DFT results

- orthorhombic Au3 In1 (Pmmn): r²SCAN logarithmic mean energy of the phonons that couple in r2SCAN 5.6 meV, London penetration depth without defects in r2SCAN 30 nm, coherence length without defects in r2SCAN 1141 nm, spread of the superconducting gap over the Fermi surface in r2SCAN 30 %, product of λ and the phonons' mean square energy in r2SCAN 35 meV²
- hexagonal Al2 I1 La2 (P-6m2): r²SCAN+rVV10 net moment 0.00 μB/atom